With r2SCAN, we obtain for Al6Rh3Co2Pt in Cmmm (remark: doubtful: it includes the strain energy of another functional's geometry) an energy of mixing from PtCo5Al6 and PtRh5Al6 in the Cmmm structure of 0.818 meV/atom.